Computed values

- orthorhombic CaZrO3 [Pnma]: HSE06 computed E_g 5.6 eV
- BaCa2O3 [P-3m1]: HSE06 with spin-orbit coupling computed E_g 3.8 eV
- Na3ZrF7 [Cm], no spin: r²SCAN computed E_g 7.1 eV
- TlOH·H2O [Cmc21]: rev-vdW-DF2 computed E_g 3.0 eV